* Al2Ga3N3As2 (C2, monoclinic): PBE0 (remark: doubtful: it includes the strain energy of another functional's geometry) mixing enthalpy with respect to C2 Al5N3As2 and C2 Ga5N3As2 -37.33 meV atom⁻¹